Computed values

[DFT-HSE06] MoSi2-type Ti₂Pd, Rh-on-Pd substitution, on 1 of 9 sublattice sites: energy of substitution = -0.6 eV
[r²SCAN+SOC] Sc₃Zr (C2/m), Nb-on-Sc substitution (site 1 of 3), on 1 of 24 sublattice sites (remark: doubtful: it includes the strain energy of another functional's geometry): energy of substitution = 0.3 eV
[DFT-r2SCAN] Mn₁₄FeCo (P4/mmm), Ti-on-Mn substitution (site 1 of 5), on 1 of 28 sublattice sites (remark: doubtful): energy of substitution = 1.0 eV
[DFT-r2SCAN] ordered InAs₀.₅Sb₀.₅ (I4̄2d), S-on-As substitution, on 1 of 8 sublattice sites: energy of substitution = 0.1 eV
[PET-MAD-S 1.6 (machine-learned potential)] In₂HfSe₃ (P2₁/m), Zn-on-In substitution (6-fold site), on 1 of 8 sublattice sites (remark: doubtful: it includes the strain energy of another functional's geometry): energy of substitution = 1.1 eV
[DFT-PBEsol] ZrIr₂Pd (P4/mmm), Hf-on-Zr substitution, on 1 of 8 sublattice sites: energy of substitution = -0.1 eV
[PET-MAD-S 1.6 (machine-learned potential)] Nb₃S₄ (P6₃/m), Mo-on-Nb substitution, on 1 of 12 sublattice sites: energy of substitution = 1.3 eV
[DFT (LDA)] niggliite (PtSn), Si-on-Sn substitution, on 1 of 24 sublattice sites (remark: doubtful: it includes the strain energy of another functional's geometry): energy of substitution = 0.2 eV
[DFT-PBEsol] vanadium disilicide (VSi₂) (I4/mmm), Sn-on-Si substitution, on 1 of 18 sublattice sites: energy of substitution = 2.0 eV
[N12] β-TaNO (P21/c), Cu substituting for Ta, 1 in 8: energy of substitution = 9.7 eV
[DFT-HSE06] MgMoF₅ (C2/c), Na-on-Mg substitution, on 1 of 4 sublattice sites (remark: not the ground state; doubtful: it includes the strain energy of another functional's geometry): energy of substitution = 2.2 eV
[r²SCAN+rVV10] Sr₆PtNi (P3̄1c), Ir-on-Pt substitution, on 1 of 4 sublattice sites: energy of substitution = 1.6 eV
[r²SCAN+SOC] In₅AlP₄As₂ (P4̄m2), Sn-on-In substitution (next to 4 As), on 1 of 20 sublattice sites (remark: doubtful: it includes the strain energy of another functional's geometry): energy of substitution = 1.3 eV
[SG4] Li2LaBiSe4 (P2/m), Cl substituting for Se (next to 2 Bi, 1 La and 3 Li), 1 in 16 (remark: doubtful): energy of substitution = -0.1 eV
[DFT-r2SCAN] 15R-carborundum, Se-on-Si substitution (site 3 of 5), on 1 of 35 sublattice sites: energy of substitution = 6.5 eV
[r²SCAN+SOC] Pt₂PdAl (P4/mbm), Zn-on-Al substitution, on 1 of 8 sublattice sites: energy of substitution = 1.2 eV